DFT results

Crystal & Symmetry & System & Theory & Result \\
\hline
RbGaSe$_2$ & C2/c, No. 15 & arsenic on the selenium site & r2SCAN & acceptor-related photoluminescence bandwidth (room temperature) 0.38 eV \\
Zn26PdO27 & I4/mmm & - & r2SCANh & volumetric mass density 7.07 g cm⁻³; energy above the convex hull of competing phases 125 meV per atom \\
Li$_3$(CO$_3$)(OH) & P$\bar{1}$, No. 2 & - & HSE06+D3 & computed smallest direct band-gap energy E$_g$,dir 7.46 eV; volumetric mass density 2.11 g cm⁻³ \\
Ti$_6$InGa$_2$ & C2/m, No. 12 & - & r2SCAN & volume per atom 17.0 Å3/atom \\
Hf$_5$ZrN$_5$ & C2/m, No. 12 & - & r2SCAN & computed energy gap 0.00 eV \\
BaLa$_2$Pt$_2$Ga$_3$ & R$\bar{3}$m, No. 166 & - & r2SCAN+rVV10 & magnetic moment per atom 0.00 μ_B/atom \\
MgNb$_2$O$_6$ (magnesium metaniobate) & P$\bar{3}$, No. 147 & - & r2SCAN & shear elastic modulus 66 GPa; Young modulus 168 GPa \\
CuInTeS & I2$_1$2$_1$2$_1$, No. 24 & (011) surface plane & r2SCAN+rVV10 & surface energy γ 0.49 J m-2 \\